According to HSE06 on r2SCAN+rVV10 geometries, a slab model of the orthorhombic Pca21 Hf0.5Zr0.5O2 (001) surface (free-standing, 6 cation layers) (polar axis c, Hf and Zr in alternate planes, with 1 × (3 O replaced by 2 N) on each face per 26 Å² cell, faces named by its polarization as cut) (remark: not checked against measurements; the film left that phase as it relaxed, and what it became depends on the search) has a ΔE_vac (P+ surface minus P− surface) of 1.52 eV.